r2SCAN run on Ag₂AsBiO₆ (space group #5) finished: calculated VBM–CBM gap = 0.00 eV
r2SCAN run on MoN₃Nb₂ (space group #194) finished: calculated VBM–CBM gap = 0.00 eV
HSE06 run on AlGa₃N₂Sb₂ (space group #156) finished: calculated VBM–CBM gap = 0.00 eV
LDA run on Pd2AgGa2 (space group P-3m1) finished: calculated VBM–CBM gap = 0.00 eV